Calculated properties

Formula, System, Functional, Remark, Result
CH₃C(CH₂)CH₂* decomposition to tmm* and H* over Ru(0001), tmm: trimethylenemethane, optB88-vdW//rev-vdW-DF2, the same calculation in rev-vdW-DF2 missed its lab check, "ETS − EIS, with the adsorbed reactant as initial state 0.30 eV"
the reaction AlH(N(CH3)2)* → Al(N(CH3)2)* + H* on Al/Ni-terminated NiAl(110), -, r2SCAN+rVV10//rev-vdW-DF2, the same calculation in rev-vdW-DF2 missed its lab check, "ETS − EIS, with the adsorbed reactant as initial state 0.21 eV"
reaction SiHI2* → SiHI* + I* on Si-terminated ZrSi2(021) (axes c < a < b), -, rev-vdW-DF2, this method missed its lab check, "ETS − EIS, with the adsorbed reactant as initial state 0.02 eV"
CHOH* → HCO* + H* on Al/Ir-terminated IrAl(110), -, rev-vdW-DF2, this method missed its lab check, "ETS − EIS, with the adsorbed reactant as initial state 0.38 eV"
CH₃CHC(ads) → CH₂CHC(ads) + H(ads) on Si-terminated PtSi(011) (axes b < a < c), -, r2SCAN+rVV10//rev-vdW-DF2, the same calculation in rev-vdW-DF2 missed its lab check; the surface itself rearranges, "ETS − EIS, with the adsorbed reactant as initial state 1.00 eV"
the reaction SiH3OC(CF3)(CHC(CF3)(O))* → hfac* + SiH3* on Cu(111), hfac: hexafluoroacetylacetonate, optB88-vdW//rev-vdW-DF2, the same calculation in rev-vdW-DF2 missed its lab check; it probably has a faster way to split, "ETS − EIS, with the adsorbed reactant as initial state 0.65 eV; apparent activation barrier, referenced to the gas-phase reactant -0.30 eV"
elementary step Mo(NH₂)Cl* → Mo(NH₂)* + Cl* on β-Mo₂N(001) (Mo/N termination), -, r2SCAN+rVV10//rev-vdW-DF2, the same calculation in rev-vdW-DF2 missed its lab check; the program warned about an electronic state, "ETS − EIS, with the adsorbed reactant as initial state 0.66 eV"
the reaction SiH3F* → SiH2F* + H* on Mo(110), -, RPBE//rev-vdW-DF2, it probably has a faster way to split, "ETS − EIS, with the adsorbed reactant as initial state 0.02 eV; apparent activation barrier, referenced to the gas-phase reactant -1.85 eV"
elementary step CH₂C(O)CHCHCHCH* + * → CHCHCHCHC(CH)O* + H* on Ir(211), -, RPBE//rev-vdW-DF2, -, "ETS − EIS, with the adsorbed reactant as initial state 0.80 eV"
splitting of chemisorbed SiH₂I₂ into adsorbed SiH₂I and an iodine adatom on Si-terminated TaSi₂(101̄2), -, optB88-vdW//rev-vdW-DF2, the same calculation in rev-vdW-DF2 missed its lab check; it probably has a faster way to split, "ETS − EIS, with the adsorbed reactant as initial state 0.31 eV; apparent activation barrier, referenced to the gas-phase reactant -0.83 eV"
the reaction COOH* → CO* + OH* on Ni-terminated δ-Ni2Si(100) (axes b < a < c), -, rev-vdW-DF2, this method missed its lab check, "ETS − EIS, with the adsorbed reactant as initial state 0.25 eV"
the reaction ScCp2Cl* → ScCp2* + Cl* on Al/Sc-terminated Al3Sc(111), -, r2SCAN+rVV10//rev-vdW-DF2, the same calculation in rev-vdW-DF2 missed its lab check, "ETS − EIS, with the adsorbed reactant as initial state 0.25 eV; apparent activation barrier, referenced to the gas-phase reactant -1.16 eV"
the reaction Ni(tmeda)Cl2* → NiCl2* + tmeda* on Ni/Si-terminated NiSi(111), tmeda: tetramethylethylenediamine, optB88-vdW//rev-vdW-DF2, "the same calculation in rev-vdW-DF2 missed its lab check; the path may rise further; it probably has a faster way to split; only an estimate, as no saddle converged", "ETS − EIS, with the adsorbed reactant as initial state 0.34 eV; apparent activation barrier, referenced to the gas-phase reactant -2.01 eV"
NHNH(ads) → 2 NH(ads) on HfN(100) with Hf/N termination, -, rev-vdW-DF2, this method missed its lab check; the program warned about an electronic state, "ETS − EIS, with the adsorbed reactant as initial state 1.10 eV; apparent activation barrier, referenced to the gas-phase reactant -1.97 eV"
formation of SiHF* and an adsorbed hydrogen atom from SiH₂F* on silicon-terminated C49-type TiSi₂(021) (Miller indices for a < c < b), -, r2SCAN+rVV10//rev-vdW-DF2, the same calculation in rev-vdW-DF2 missed its lab check; the surface itself rearranges, "ETS − EIS, with the adsorbed reactant as initial state 0.44 eV"
splitting of chemisorbed MoO₂Cl₂ into adsorbed MoO₂Cl and a chlorine adatom on Si-terminated Mo₃Si(110), -, RPBE//rev-vdW-DF2, it probably has a faster way to split; the top lies below the separated reactants or products, "ETS − EIS, with the adsorbed reactant as initial state -0.01 eV; apparent activation barrier, referenced to the gas-phase reactant -0.98 eV"